Calculated properties

tetragonal SrTiO3(001) exposing a bare TiO2 surface plane, etch step *OH + *OH → *O + H2O(g) (H2O forming from OH and a neighbouring OH; once the site has reacted with 2 HBr), 1.21 nm² cell | ωB97M-V//r2SCAN+rVV10 (remark: not checked against measurements; a better way to the gas may need less) | energy change on desorption of the gaseous product: 1.36 eV